initially bare TiN(100), after 11.2 exchanges per nm² of N for 2 O, one impact of a neutral 25 eV Ar atom, incident along the normal, on a line that passes 1.72 Å from O 0.4 Å above the top and 1.61 Å from O 0.2 Å above the top, slab at 0 K, depths below the host's highest atom, negative above it
functional: r²SCAN molecular dynamics
remark: one trajectory, not a mean
total kinetic energy of the slab atoms after 40 fs: 12.10 eV
total kinetic energy of the slab atoms after 53.8 fs: 9.39 eV
total kinetic energy of the slab atoms after 72.6 fs: 7.84 eV
total kinetic energy of the slab atoms after 97.9 fs: 7.48 eV
total kinetic energy of the slab atoms after 134.8 fs: 8.71 eV
total kinetic energy of the slab atoms after 151.6 fs: 9.97 eV

Si3N4 (amorphous, rearranged, with NH2 and NH), one impact of a neutral 50 eV Ar atom, incident along the normal, on a line that passes 1.32 Å from N 3.1 Å below the top and 1.86 Å from N 2.8 Å below the top, slab at 0 K, depths below the host's highest atom, negative above it
functional: r²SCAN molecular dynamics
remark: one trajectory, not a mean; a learned potential made the glass
total kinetic energy of the slab atoms after 25.9 fs: 11.01 eV
total kinetic energy of the slab atoms after 32.7 fs: 22.85 eV
total kinetic energy of the slab atoms after 60.8 fs: 14.24 eV
total kinetic energy of the slab atoms after 107.5 fs: 12.67 eV
total kinetic energy of the slab atoms after 176.9 fs: 11.13 eV
total kinetic energy of the slab atoms after 219.8 fs: 10.74 eV

Si0.5Ge0.5(100)-(2×1), with one Cl on each dimer atom, one impact of a neutral 50 eV Ar atom, incident along the normal, on a line that passes 1.58 Å from Cl 1.9 Å above the top and 1.82 Å from Si 2.5 Å below the top, slab at 0 K, depths below the host's highest atom, negative above it
functional: r²SCAN molecular dynamics
remark: one trajectory, not a mean
total kinetic energy of the slab atoms after 0.8 fs: 0.00 eV
total kinetic energy of the slab atoms after 5 fs: 0.00 eV
total kinetic energy of the slab atoms after 9.2 fs: 0.00 eV
total kinetic energy of the slab atoms after 13.5 fs: 0.08 eV
total kinetic energy of the slab atoms after 17.9 fs: 0.87 eV
total kinetic energy of the slab atoms after 22.6 fs: 3.33 eV

bare MgO(100), one impact of a neutral 25 eV H atom, incident along the normal, on a line that passes 1.09 Å from O at the top and 1.11 Å from Mg at the top, slab at 0 K, depths below the host's highest atom, negative above it
functional: r²SCAN molecular dynamics
remark: one trajectory, not a mean
total kinetic energy of the slab atoms after 5.8 fs: 0.16 eV
total kinetic energy of the slab atoms after 6.7 fs: 0.22 eV
total kinetic energy of the slab atoms after 13.2 fs: 1.57 eV
total kinetic energy of the slab atoms after 18.4 fs: 1.95 eV
total kinetic energy of the slab atoms after 20.2 fs: 2.88 eV
total kinetic energy of the slab atoms after 27.8 fs: 1.99 eV